Simulation summary

[DD-r2SCAN + one-dimensional multiphonon theory with HSE06 coupling] α-aluminum(III) oxide (R-3c, no. 167), Te at the O position (Te(O)), net spin 0 μB at charge 0 and 1 μB at charge -1 (remark: one charge is never the lowest (negative U); one vibration describes it poorly; from an extrapolated curve; such values missed their lab check badly, and real capture can be far faster): direct multiphonon-emission cross section for conduction-band electron capture at 300 K, q = 0 = 2.3e-20 cm²
[HSE06 + one-dimensional multiphonon theory] cubic gallium(III) antimonide, Ga vacancy (V(Ga)), net spin 1 μB at charge -2 and 0 μB at charge -3 (remark: other routes probably dominate; such values missed their lab check badly, and real capture can be far faster): direct multiphonon-emission cross section for conduction-band electron capture at 300 K, q = -2 = 4.8e-19 cm², direct multiphonon-emission cross section for conduction-band electron capture at 150 K, q = -2 = 1.7e-20 cm², direct multiphonon-emission cross section for conduction-band electron capture at 450 K, q = -2 = 1.6e-18 cm², nonradiative electron capture coefficient at 300 K, direct multiphonon emission, for a center initially in charge state -2 = 3e-11 cm³/s, activation energy of the electron capture cross-section near 300 K, charge state -2 = 0.10 eV
[r2SCAN + one-dimensional multiphonon theory with HSE06 coupling] beta-gallium sesquioxide, vanadium at the Ga position, on the Ga site with 4 O neighbours at a mean 1.84 Å, net spin 0 μB at charge +2 and 1 μB at charge +1, in a metastable form at charge +1 (remark: from an extrapolated curve; other routes probably dominate; such values missed their lab check badly, and real capture can be far faster): direct multiphonon-emission cross section for conduction-band electron capture at 300 K, q = +2 = 9.5e-15 cm²
[HSE06 + one-dimensional multiphonon theory] wurtzite zinc monoxide, P at the O position (P(O)), net spin 1 μB at charge +2 and 0 μB at charge +1 (remark: one charge is never the lowest (negative U); other routes probably dominate; such values missed their lab check badly, and real capture can be far faster): direct multiphonon-emission cross section for conduction-band electron capture at 300 K, q = +2 = 6.6e-17 cm², direct multiphonon-emission cross section for conduction-band electron capture at 150 K, q = +2 = 4.9e-17 cm², direct multiphonon-emission cross section for conduction-band electron capture at 450 K, q = +2 = 8.4e-17 cm², nonradiative electron capture coefficient at 300 K, direct multiphonon emission, for a center initially in charge state +2 = 1.5e-09 cm³/s, activation energy of the electron capture cross-section near 300 K, charge state +2 = 0.02 eV
[DD-r2SCAN + one-dimensional multiphonon theory with HSE06 coupling] hexagonal lanthanum sesquioxide, Sb at the La position (Sb(La)), net spin 0 μB at charge +2 and 1 μB at charge +1, in a metastable form at charge +2 (remark: one charge is never the lowest (negative U); the host also self-traps holes; depends on where the coupling is taken; such values missed their lab check badly, and real capture can be far faster): direct NMP hole capture cross section, 300 K, charge state +1 = 1.6e-18 cm²
[DD-r2SCAN + one-dimensional multiphonon theory with HSE06 coupling] rhombohedral perovskite lanthanum aluminium oxide, Cu at the Al position (Cu(Al)), net spin 0 μB at charge +2 and 1 μB at charge +1 (remark: the spin is unsure; a lower electronic state was found; such values missed their lab check badly, and real capture can be far faster): direct NMP hole capture cross section, 300 K, charge state +1 = 4.7e-18 cm²
[DD-r2SCAN + one-dimensional multiphonon theory with HSE06 coupling] 3C-carborundum (F-43m, no. 216), interstitial N (N(i)), net spin 1 μB at charge +2 and 0 μB at charge +1 (remark: the spin is unsure; a lower electronic state was found; other routes probably dominate; such values missed their lab check badly, and real capture can be far faster): direct NMP hole capture cross section, 300 K, charge state +1 = 2.5e-19 cm²
[HSE06 + one-dimensional multiphonon theory] diamond cubic elemental silicon, S substitutional next to a Pt substitutional (S(Si)–Pt(Si)), net spin 1 μB at charge +1 and 2 μB at charge 0 (remark: the spin is unsure; the carrier changes its orbital on the way; from an extrapolated curve; other routes probably dominate; such values missed their lab check badly, and real capture can be far faster): direct NMP hole capture cross section, 300 K, charge state 0 = 4.1e-22 cm², direct NMP hole capture cross section, 450 K, charge state 0 = 2e-20 cm², direct multiphonon hole capture coefficient at 300 K for the defect in charge state 0 = 6.3e-15 cm³/s, local Arrhenius activation energy of the cross-section for capturing a hole at charge 0, near 300 K = 0.25 eV
[DD-r2SCAN + one-dimensional multiphonon theory with HSE06 coupling] bixbyite diindium trioxide (Ia-3, no. 206), N at the O position (N(O)), net spin 1 μB at charge +2 and 0 μB at charge +1 (remark: one charge is never the lowest (negative U); the host also self-traps holes; the repulsion is overstated; depends on where the coupling is taken; such values missed their lab check badly, and real capture can be far faster): direct NMP hole capture cross section, 300 K, charge state +1 = 1.6e-22 cm²
[HISS + one-dimensional multiphonon theory with HSE06 coupling] rutile titanium(IV) oxide (P4_2/mnm, no. 136), Ru at the Ti position (Ru(Ti)), net spin 1 μB at charge -1 and 0 μB at charge -2 (remark: depends on the cell's size; other routes probably dominate; such values missed their lab check badly, and real capture can be far faster): direct multiphonon-emission cross section for conduction-band electron capture at 300 K, q = -1 = 9.2e-19 cm²
[HSE06 + one-dimensional multiphonon theory] beta-trisilicon tetranitride, Tc at the Si position (Tc(Si)), net spin 0 μB at charge -1 and 1 μB at charge -2 (remark: the carrier changes its orbital on the way; from an extrapolated curve; such values missed their lab check badly, and real capture can be far faster): direct multiphonon-emission cross section for conduction-band electron capture at 300 K, q = -1 = 1.1e-17 cm², direct multiphonon-emission cross section for conduction-band electron capture at 150 K, q = -1 = 1.5e-18 cm², direct multiphonon-emission cross section for conduction-band electron capture at 450 K, q = -1 = 2.5e-17 cm², nonradiative electron capture coefficient at 300 K, direct multiphonon emission, for a center initially in charge state -1 = 1.5e-10 cm³/s, activation energy of the electron capture cross-section near 300 K, charge state -1 = 0.06 eV
[HSE06 + one-dimensional multiphonon theory] baddeleyite-type hafnium(IV) oxide, O vacancy next to Ba at the Hf position (V(O)–Ba(Hf)), on the O site with 3 Hf neighbours at a mean 2.08 Å, net spin 1 μB at charge +1 and 0 μB at charge 0 (remark: one charge is never the lowest (negative U); the host also self-traps holes; from an extrapolated curve; near or past the s-wave limit, so it only shows fast capture; such values missed their lab check badly, and real capture can be far faster): direct NMP hole capture cross section, 300 K, charge state 0 = 2.9e-14 cm², direct NMP hole capture cross section, 150 K, charge state 0 = 3.5e-14 cm², direct NMP hole capture cross section, 450 K, charge state 0 = 2.6e-14 cm², direct multiphonon hole capture coefficient at 300 K for the defect in charge state 0 = 1.9e-07 cm³/s, local Arrhenius activation energy of the cross-section for capturing a hole at charge 0, near 300 K = -0.01 eV